Computed values

orthorhombic BeCdSeTe in Pmm2, +0.5% uniaxial strain along [001]; HSE06; calculated smallest direct gap: 1.822 eV
rhombohedral Cu$_3$S$_3$SeV in R3m, +1.5% uniaxial strain along [11-20]; HSE06; calculated smallest direct gap: 2.301 eV; energy relative to the unstrained cell: 0.731 meV/atom; uniaxial stress, positive in tension: 0.759 GPa